{"formula": "4H-SiC", "sg": "P63mc", "case": "As on Si's site next to a vacancy of Si, on the hexagonal site of Si and the quasi-cubic site of Si, net spin 3 μB at charge 0 and 2 μB at charge -1, in a metastable form at charge -1", "xc": "HSE06 + one-dimensional multiphonon theory", "remark": "the same atoms are lower as another defect; the spin is unsure; other routes probably dominate; such values missed their lab check badly, and real capture can be far faster", "hole trapping cross-section at 150 K, direct multiphonon mechanism, trap charge -1 before capture [cm²]": 3.6e-23, "hole trapping cross-section at 450 K, direct multiphonon mechanism, trap charge -1 before capture [cm²]": 1.3e-22, "nonradiative hole capture coefficient at 300 K, direct multiphonon emission, for a centre initially in charge state -1 [cm³/s]": 4.3e-16, "E_a of the hole-capture cross-section σ_p(T) around 300 K (initial charge state q = -1) [eV]": 0.04}